DFT results

crystal & symmetry & method & remark & computed band gap on the k-point mesh, which may exceed the true gap (0 if below 0.1 eV) [eV] \\
\hline
Ag4V3CoO8 & C2/m & PBE+U & - & 0.65 \\
intermetallic PrCo2Sn9 & No. 191 & DFT-PBE & 4f levels left out & 0.00 \\
ZrMnAs & Pnma & DFT-PBE & - & 0.00 \\
Hf4Ni3As8 & P-4m2 & DFT-PBE & - & 0.00 \\